* Hg₃Se₂Te [Pmm2, no. 25]: PET-OMat-S (machine-learned potential) heat of formation -0.2 eV atom⁻¹